DFT results

Formula	Method	E$_f$ [eV atom⁻¹]
gamma-Ni$_3$Mo	HSE06	0.07